DFT results

compound; symmetry; functional; result
Ru3WGe4 (ruthenium tungsten germanide); R3, no. 146; PET-OMat-S (machine-learned potential); softest optical mode frequency at q = 0 (negative if unstable) 81.51 cm^-1
Y3Ni4Sn4 intermetallic; Immm, no. 71; MACE-MPA-0 (machine-learned potential); enthalpy of formation -0.6 eV/atom